Calculated properties

We ran transition-state theory on r2SCAN+rVV10 (no better than guessing on published processes) on the initial uptake of tricarbonyl(trimethylenemethane)ruthenium after the inhibitor butylphosphonic acid (100 Pa; a layer with a one-molecule gap in each cell wherever it stays) on TiN(111) bearing a full monolayer of O on the next N sites, one third of them capped with H, vs. amorphous SiO2 at 4.1 OH/nm² (precursor gas at 10 Pa) (remark: this method missed its lab check on sticking probabilities; first steps on ideal surfaces, not a film's selectivity; one patch of a glass that a learned potential made; the reference surface relaxed to a lower form; the slab has a lower form; this approach missed its lab check on selectivity; uptake on SiO2 may be too high; uptake on oxidised TiN is rough) and found that its log10(rate on oxidised TiN / rate on SiO2) at 150 °C is 3.4 and its log10(rate on oxidised TiN / rate on SiO2) at 250 °C is 2.9.